First-principles data

With hybrid DFT (HSE06), we obtain for Mn on B's site in BN [F-43m] (charge 0, spin 2, about D2d symmetry, nucleus: B with 4 N at 1.55 to 1.57 Å, 4.44 Å from the atom with the most spin, mean of 12 alike) (remark: the ground state is unsure) a ¹¹B quadrupolar coupling constant C_Q of -0.09 MHz and a net unpaired spin inside the atomic Voronoi polyhedron of 0.000 electrons.